With perturbation theory (r2SCAN), we obtain for Ag2 Hg1 S3 Sn1 Te1 (space group P1) (temperature: 600, bands: hse06, carriers: holes, doping: 19) a high-frequency dielectric constant used as input to AMSET of 9.4.
Calculations on B1 Ba3 Bi1 O3 (space group P6₃/mmc) (temperature: 900, bands: hse06, carriers: holes, doping: 19) with perturbation theory (r2SCAN) yield a high-frequency dielectric constant used as input to AMSET of 5.3.
With perturbation theory (r2SCAN), we obtain for KCu2NbSe4 (space group Ama2) a high-frequency dielectric constant used as input to AMSET of 5.7.
With perturbation theory (r2SCAN), we obtain for Ag1 Al1 Se4 Zn2 (space group I-42m) a high-frequency dielectric constant used as input to AMSET of 6.3.
Calculations on Al2 Ge1 N4 Zn1 (space group I-42m) with perturbation theory (r2SCAN) yield a high-frequency dielectric constant used as input to AMSET of 4.9.
With perturbation theory (r2SCAN), we obtain for Al2 Se1 Te2 (space group Imm2) a high-frequency dielectric constant used as input to AMSET of 6.4.
With perturbation theory (r2SCAN), we obtain for Cu2 Ga2 Se1 Te3 (space group C2) a high-frequency dielectric constant used as input to AMSET of 11.3.
Calculations on Ag2CdSiTe4 (space group I-4) with perturbation theory (r2SCAN) yield a high-frequency dielectric constant used as input to AMSET of 9.1.